According to GGA-PBEsol, LaHO2 (space group P2_1/m) has a calculated smallest direct gap of 4.071 eV.